* Cs6OBr4 (R-3c), (12-32) surface: r²SCAN+rVV10 surface energy 0.24 J/m²
* GaSiO3 (P43212): DFT-r2SCAN energy of formation -2.35 eV per atom
* monoclinic Sr<sub>3</sub>GaAlP<sub>4</sub> (No. 5): r²SCAN+rVV10 energy of formation -1.12 eV per atom
* Sc2CoAgSn2 (P3m1): r²SCAN+rVV10 volume 19.8 Å³ per atom
* orthorhombic La<sub>4</sub>Pd<sub>3</sub>Sn (No. 25): r²SCAN+rVV10 net moment 0.00 μB per atom
* Ni3Sn-type LaAl3 (P63/mmc), ion: Al, by: vacancy, directions: 1: a learned potential (on structures that it relaxed and DFT didn't) migration barrier for Al by vacancies along the easiest path, by a learned potential 0.59 eV
* cubic In<sub>4</sub>SiS<sub>4</sub> (No. 205): r²SCAN, averaged at 300 K, over all directions mean hole mass 1.36 mₑ
* monoclinic SrAl<sub>2</sub>O<sub>4</sub> (No. 4), oxygen monovacancy (V<sub>O</sub>): the study of a defect in HSE06 (with r²SCAN+rVV10's lattice and size correction) defect's deepest level by HSE06, from the nearer band edge 3.00 eV
* triclinic Ba<sub>8</sub>ScRh<sub>7</sub>F<sub>40</sub> (-121) surface (No. 2): DFT-r2SCAN surface energy 0.52 J/m²
* tetragonal Cr<sub>3</sub>B<sub>2</sub> (No. 127): DFT-PBEsol volume 8.7 Å³ per atom
* orthorhombic Li(NH<sub>3</sub>)I (No. 36): r²SCAN+rVV10 density 2.63 g/cm³, energy above competing phases -58 meV/atom, cohesive energy 3.23 eV/atom
* orthorhombic KTaB<sub>2</sub>O<sub>6</sub> (No. 31): DFT-r2SCAN volume 13.5 Å³ per atom